Compound, Method, Remark, Transition-state Ru–Cl bond length for the bond being broken [angstrom], Cl-Al bond length in the transition state (forming bond) [angstrom], "Absolute value of the transition-state imaginary frequency, frozen slab [cm-1]", Bader charge on the adsorbate in the transition state (net) [e], Change in forward activation energy on including zero-point energy [eV]
step in which adsorbed RuCl2(CO)3 and adsorbed AlCl3 react to give adsorbed RuCl(CO)3 and adsorbed AlCl4 on Al/Ru-terminated RuAl(110), rev-vdW-DF2, a much lower path may exist, 2.72, 3.02, 78, -1.99, 0.01